crystal; symmetry; method; remark; energy of formation [eV per atom]; experiment
iodargyrite (AgI); -; PBEsol; -; -0.35; formation enthalpy = -14.91 kcal/mol (iodargyrite, 298 K)
IrRhAg2; P3m1, #156; PBEsol; -; 0.16; -
ZrSc3N4; Pm-3m, #221; PBEsol; -; -2.11; -
Sc4Cu3Au; Im-3m, #229; PBEsol; -; -0.41; -
Mg2FeH6; Fm-3m, #225; PBEsol; -; -0.39; formation enthalpy = -232.2 kJ/mol
CoCuAl3; P3m1, #156; PBE; doubtful: it includes the strain energy of another functional's geometry; -0.39; -
Heusler LiPd2Ge; Fm-3m, #225; PET-MAD-S 1.6 (machine-learned potential); -; -0.59; -
HfRuTi2N4; P4mm, #99; PBE; doubtful: it includes the strain energy of another functional's geometry; -1.13; -
VTaO4; I-4m2, #119; PBEsol; -; -2.64; -
Ti2YN; P6_3/mmc, #194; LDA; doubtful: it includes the strain energy of another functional's geometry; -1.00; -
LaRuC; P4/nmm, #129; PBE; doubtful: it includes the strain energy of another functional's geometry; 0.01; -
RuAgCu2; I-4m2; MACE-MPA-0 (machine-learned potential); -; 0.43; -
InAl2As3; P3m1, #156; PBE; -; -0.38; -
Ti3CN2; P-3m1, #164; r2SCAN+D3(BJ); -; -1.73; -
La3PbTe4; Pm-3m, #221; rev-vdW-DF2; -; -1.26; -
HfMoTi2N4; P4mm, #99; r2SCAN; -; -1.48; -
Sb2AlP3; I-4m2, #119; r2SCAN+D3(BJ); -; 0.13; -
YRh3C; Pm-3m, #221; MS2; -; -0.44; -
HfZrCSi; P4/mmm, #123; r2SCAN; -; -0.50; -
L12 ScGa3; Pm-3m; PBEsol; -; -0.55; -
Si3HfCN3; P4mm, #99; PBE; doubtful: it includes the strain energy of another functional's geometry; -0.30; -
TiAlN2; P4/nmm; PBE; doubtful: it includes the strain energy of another functional's geometry; -1.66; -
LiHF2; R-3m, #166; PBE; -; -2.33; formation enthalpy = -2.4416 eV/atom (298 K)
TaRuRhAl; P4mm, #99; PBE; doubtful: it includes the strain energy of another functional's geometry; -0.65; -
BaLi5; P6/mmm; r2SCAN; -; 0.01; -
PtIn2; Fm-3m, #225; r2SCAN; -; -0.61; -
C40 CrSi2; -; PBE; -; -0.34; formation enthalpy = -23.1 kcal/mol, or -0.334 eV/atom (298 K)
MoWC2; P-3m1, #164; r2SCAN; -; -0.02; -
BeZn2S3; P3m1; PET-OMAD-S (machine-learned potential); -; -0.88; -
BAlPSb; P3m1; PET-OMAD-S (machine-learned potential); -; -0.07; -
Hf2NbCN2; P-3m1, #164; RPBE; doubtful: it includes the strain energy of another functional's geometry; -1.26; -
rock-salt MgS; Fm-3m, #225; PBE; -; -1.43; formation enthalpy = -346 kJ/mol (298.15 K)